Calculated properties

InGaZnO4 (amorphous, quench rate = 3 K/ps), Zn atom (bonded to 3 O and 1 H; to 4 O without the defect; 1.69 Å from the defect) at an O vacancy holding one H (charge +1; as H on metal; the missing O was bonded to 2 Ga and 2 Zn; nearest metals Zn at 1.6 Å, Zn at 2.2 Å, Ga at 2.3 Å, Ga at 2.6 Å and Ga at 3.5 Å) by DFT-r2SCAN (remark: not checked against measurements; a learned potential made the glass; without the cell's charged background, about 0.2 eV higher per unit of positive charge; with the core hole its sign may differ) -> initial-state Zn 1s core-level shift (CLS) from the mean Zn binding energy in the defect-free film 0.15 eV, initial-state Zn 1s core-level binding energy shift relative to the same atom in the defect-free structure 0.22 eV